Simulation summary

crystal, space group, method, computed band gap [eV]
PdZn3, No. 187, LDA, 0.00